First-principles data

TeZn, (1 1 0) slab, 19.3 Å film by DFT (PBEsol) -> mean nearest-neighbour distance 2.604 Å, separation of the film's two opposite outermost atomic planes 17.55 Å, minimum interatomic distance 2.571 Å
orthorhombic Si2TiZr [Pmn2_1], (1 0 0) slab, 5.6 Å film by r2SCAN meta-GGA (remark: doubtful: it includes the strain energy of another functional's geometry) -> surface energy σ 1.9 J m-2
monoclinic La2LuO6Y [Pm], neutral La vacancy (site 1 of 2), 30-atom cell by r2SCAN+D3(BJ)-ATM -> net spin magnetic moment per cell 3 μB, maximum spin magnetic moment on a single atom 0.504 μB
monoclinic In4STe5 [Cm], neutral Te vacancy (site 2 of 3), 30-atom cell, from the pure elements by r2SCAN meta-GGA -> formation energy 1.8 eV
WMoTe4 [P-6m2], Sb substituting for W, 1 in 4 by PET-OMat-S (machine-learned potential) (remark: doubtful: it includes the strain energy of another functional's geometry) -> substitutional energy 2.3 eV
pseudobrookite-type Al2O5Ti by r2SCAN meta-GGA -> K0 203 GPa
cubic MnZrF6 [Fm-3m], neutral Mn vacancy, 32-atom cell by r2SCAN meta-GGA -> net spin magnetic moment per cell 13 μB, maximum spin magnetic moment on a single atom 4.067 μB
monoclinic AlBr2N2Nb [Pm] by rSCAN (remark: doubtful: it includes the strain energy of another functional's geometry) -> E_form -1.0 eV/atom
guanajuatite (Bi2Se3), (0 0 1) slab, 11.4 Å film by HSE06@PBE -> calculated lowest direct bandgap 1.994 eV [measured: bulk Bi2Se3 (R-3m): band gap 0.3 eV (298 K)]
Ag2InGaSe4 [I-4], (100) surface, 15.0 Å film by r2SCAN+rVV10 -> electron affinity (EA) 5.2 eV
Ga4As3P [P-43m] by DFT (PBEsol) -> Hill-averaged shear modulus GH 45.64 GPa, Hill-averaged Young's modulus 113.4 GPa, formation energy referenced to the F-43m phases of GaAs and GaP 6.000 meV atom⁻¹, Poisson's ratio from the Hill-averaged bulk and shear moduli 0.242, Vickers hardness predicted by an empirical model 6.891 GPa, longitudinal wave speed cL in a polycrystal 5.157 km s⁻¹
SnGe4C [P3m1] by DFT (PBEsol) -> density of states N(E) averaged over approximately EF ± 0.2 eV 0.194 states/eV per atom